Calculated properties

Calculations on NbSi [Cmcm, No. 63] with r2SCAN+rVV10 yield an E_form of -0.63 eV/atom.
Calculations on YSi3 [Cmcm, No. 63] with r²SCAN yield an E_form of -0.34 eV/atom.
Calculations on Sc5As2Se [Pnma] with r2SCAN+rVV10 yield an E_form of -1.29 eV/atom.
Calculations on Mg6SeS5 [C2/m, No. 12] with r2SCAN+rVV10 yield an E_form of -1.66 eV/atom.
Calculations on La6IrO12 [R-3] with r2SCAN+rVV10 yield an E_form of -3.17 eV/atom.
Calculations on Hf2TiN3 [I4/mmm] with OFR2 yield an E_form of -1.87 eV/atom.
Calculations on LiNiMnO4 [Imma, No. 74] with r2SCAN+U yield an E_form of -1.71 eV/atom.
With GGA-PBEsol, we obtain for CeCoGe [P4/nmm, No. 129] an E_form of -0.58 eV/atom.